Computed values

Compound, Space group, System, Method, Remark, Principal ¹¹⁵In hyperfine value (smallest in size) [MHz], Principal ¹¹⁵In hyperfine value (middle in size) [MHz], Principal ¹¹⁵In hyperfine value (largest in size) [MHz]
IGZO, P2/m, "vanadium-on-Ga substitution, Ga and Zn ordered in rows, charge +1, spin 1/2, about Cs symmetry, nucleus: In with 6 O at 2.14 to 2.22 Å, 3.63 Å from the atom with the most spin, mean of 2 alike", HSE06, the isotropic part lacks core polarization, 38.3, 38.4, 44.8
ZB indium phosphide, -, "Va_P defect, charge +2, spin 1/2, about C3v symmetry, nucleus: In with 3 P at 2.51 Å, 4.64 Å from the atom with the most spin", HSE06, this charge is never the stable one; the isotropic part lacks core polarization, 25.0, 25.0, 125
bixbyite indium oxide, -, "Cu_In defect, charge 0, spin 1, on the In site with 6 O at a mean 2.18 Å, about S6 symmetry, nucleus: In with 6 O at 2.13 to 2.24 Å, 3.81 Å from the atom with the most spin, mean of 6 alike", HSE06, the isotropic part lacks core polarization, -11.9, -15.5, -15.7